DFT results

At the r2SCAN+rVV10 level, Sr2CuZn7 (C222, #21) shows a density of states within about 0.4 eV of the Fermi energy of 0.477 states/eV per atom. According to hybrid DFT (HSE06), YPt2Ni3 (P6/mmm, #191) (remark: doubtful: the run may have ended in a false, metastable or unconverged electronic or spin state) has a density of states within about 0.4 eV of the Fermi energy of 0.294 states/eV per atom, a spin polarisation in the vicinity of the Fermi level of -15.18 % and a largest single-site spin moment (m_max) of 1.038 μ_B. According to TASK, SrNbIr2Al (I-4m2, #119) has a density of states within about 0.4 eV of the Fermi energy of 0.730 states/eV per atom. According to DFT (r2SCAN), Pt2Ni2Cu2Al9 (P3m1, #156) has a density of states within about 0.4 eV of the Fermi energy of 0.203 states/eV per atom. At the DFT (LDA) level, Cd replacing Co (Cd_Co) in delafossite PdCoO2 (R-3m, #166) (1 out of 7) (remark: doubtful) shows a density of states within about 0.4 eV of the Fermi energy of 0.700 states/eV per atom. At the hybrid DFT (HSE06) level, ScNiSn (P-62m, #189) shows a density of states within about 0.4 eV of the Fermi energy of 0.278 states/eV per atom. At the mBEEF level, Pd2CoNiSn8 (I4/mmm) shows a density of states within about 0.4 eV of the Fermi energy of 0.401 states/eV per atom. According to DFT-PBEsol, Au replacing Cu (Au_Cu) in ScCuGa2 (Cmcm, #63) (1 out of 8) has a density of states within about 0.4 eV of the Fermi energy of 0.397 states/eV per atom.